Compound	Case	Functional	Remark	Harmonic vibrational frequency [1/cm]	ω_harm (D in place of H) [1/cm]
OH-terminated α-cristobalite SiO2(101) with 4.9 single Si-OH groups per nm²	band of the O-C stretch of CH3 bonded to O (mixed with the Hf-O stretch of O bonded to C and Hf; the highest in wavenumber of 3 such; one mode per cell) at the reacting site before the step O-Hf(OMe)3* → O-HfH(OMe)2* + H2C=O (earlier: Hf(OMe)4 monomer binds at O-H and loses OMe as MeOH), 1.6 nm² surface cell	r²SCAN+rVV10	such values missed their lab check in r2SCAN+rVV10	1207	1204